DFT results

compound, symmetry, system, method, remark, result
"aqueous cleavage of the Si-Si bond of Si(OH)2-Si on an edge of a ten-atom cage cut from silicon and capped with H, as on a (100) face (a cluster model of silicon) by acid hydrolysis with H3O⁺", -, "3 more waters included explicitly, 1 mol dm⁻³ etchant, proceeds directly with no adduct", LC-ωPBE-D3(BJ)/SMD//B3LYP-D4, "this method missed its lab check; probably too high, as the hydronium must stay beside the bond", "ΔG_RC relative to isolated reactants (T = 25 °C) 32.4 kJ/mol; first-step activation free energy measured from the separated reactants (Si–O formation with Si–Si scission and H transfer, 25 °C) 135.7 kJ/mol; Gibbs free energy change from the separated reactants to the bond-cleaved intermediate bearing a new group on the central atom at 25 °C 135.4 kJ/mol; Gibbs free energy of the product complex relative to the separated reactants at 25 °C -36.3 kJ/mol"
the reaction HCOOH* → COOH* + H* on Mo(110) precovered with 2.3 acac per nm², -, "1.75 nm² cell, acac: acetylacetonate", RPBE//rev-vdW-DF2, not checked against measurements; the layer has a lower arrangement that the search missed, "energy change of the surface reaction, each species adsorbed on its own -0.54 eV"
protolytic elimination of C2H6 from Ga(C2H5)2I + HI to form Ga(C2H5)I2 in the gas phase, -, -, transition-state theory with Eckart tunneling on ωB97M-V//ωB97X-D3(BJ), this method missed its lab check on rates, "log10 k at 100 °C (high-pressure limit, k in cm³ molecule⁻¹ s⁻¹) -18.6; log10 k at 200 °C (high-pressure limit, k in cm³ molecule⁻¹ s⁻¹) -17.6; log10 k at 300 °C (high-pressure limit, k in cm³ molecule⁻¹ s⁻¹) -16.9; log10 k at 400 °C (high-pressure limit, k in cm³ molecule⁻¹ s⁻¹) -16.3"
HfSiO4 (hafnium orthosilicate), "I41/amd, no. 141", barium at the silicon position (Ba(Si)), r2SCAN with HSE06 band edges + a polaron self-interaction correction, a charge may not be stable; such peaks were too low in GaN, PL peak position for radiative electron capture by the -1 charge state 2.76 eV
planar-constrained hexagonal h-AlN with 16.7% of the cations replaced by Ca and 16.7% by Ti, -, "in-plane cell vectors of the wurtzite phase's (0001) plane scaled by +1% biaxial strain, one special quasi-random Al32Ca8Ti8N48 cell", DFT-PBEsol, the same calculation in HSE06 missed its lab check, calculated energy band gap (counting any defect levels) 0.47 eV
α-AlF3(01-12) at its fivefold site, -, "ligand transfer F* + CCl4 → Cl* + CFCl3, which hands Cl to a top Al atom (originally bonded to 5 F), 1.92 nm² cell", r2SCAN+rVV10, the ligand ends on another atom, zero-point contribution to the reaction energy with reactants and products both at infinite separation 0.02 eV
short-circuited HfN(111)/ZrO2(001)/HfN(111) capacitor with a polar Pca2_1 film and N-terminated electrodes, -, "thickness: 8 cation planes, electrodes: HfN (B1) strained to the film, model: abrupt single-domain, P reference: cubic fluorite", PBEsol on r2SCAN+rVV10 geometries, not checked against measurements; an electrode reconstructed, electric field in the film perpendicular to the interfaces (positive in the polarisation direction) 0.9 MV/cm
(101) surface of α-cristobalite SiO2 with 4.9 Q³ silanols/nm², -, "band of the O-H stretch of hydrogen-bonded OH bonded to Ge (one mode per cell) at the reacting site after the step Ge-O-H* + HfCl4 → Ge-O-HfCl3* + HCl (earlier: GeCl4 binds at O-H and loses Cl as HCl, then H2O replaces the grafted group's Cl with OH, releasing HCl (three times)), cell area 1.6 nm²", rev-vdW-DF2, the product may have lower forms, average interatomic distance in the bonds that stretch 1.003 Å